- Ti-Ru-Rh compound Ti₄Ru₃Rh in Pmmm: DFT (r2SCAN) mean interband ε2 from 800 to 2500 nm 30
- manganese arsenide MnAs₂ in C2/m: DFT (r2SCAN) plasma frequency 3.06 eV, rms Fermi velocity 4.26 ×10⁵ m/s, resistivity times mean free path 24.3 ×10⁻¹⁶ Ω m², lowest plasma frequency 1.71 eV, highest plasma frequency 3.61 eV, resistivity times mean free path along best axis 15.9 ×10⁻¹⁶ Ω m²
- cerium rhenium hydride CeReH₉ in P6₃/mmc: DFT (r2SCAN) field gradient Vzz (Re) -0.90 ×10²¹ V/m², field gradient's asymmetry (Re) 0.00, quadrupole coupling size (Re) 42.0 MHz, highest NQR line (Re) 12.6 MHz
- Ba-Mg-Ag compound BaMg₇Ag₅ in Imm2: DFT (r2SCAN) interband ε2 (0.5 eV) 173, interband ε2 (0.75 eV) 74, interband ε2 (1 eV) 34, interband ε2 (1.25 eV) 19, interband ε2 (1.5 eV) 13, interband ε2 (2 eV) 6.9